DFT results

Task: estimate the r2SCAN+rVV10 result for N at the Ge position (NGe) (site 1 of 2) in tetragonal Ge<sub>3</sub>Si<sub>5</sub> (I-42m, #121) (1 in 12).
Answer: calculated occupied-unoccupied gap 0.000 eV

Task: estimate the MACE-MPA-0 (machine-learned potential) result for the tetragonal In<sub>2</sub>GaAsSb<sub>2</sub>(100) surface (I-4m2, #119) (4.4 Å film).
Answer: γ<sub>surf</sub> 0.36 J m⁻²

Q: What does r2SCAN give for Bi substituting for Se (site 1 of 4) in Mg3Cd3Se4Te2 (P3m1) (1 in 16) (remark: doubtful: the moment doesn't fit the electron count, so bands are partly filled on this k-mesh)?
A: The net spin magnetic moment per cell is 0.778 Bohr magnetons and the maximum local spin moment is 0.237 Bohr magnetons.

Q: What does HSE06 give for N at the S position (NS) in hexagonal TiS (P-6m2, #187) (1 in 18)?
A: The density of states within about 0.4 eV of the Fermi energy is 0.187 states/eV per atom.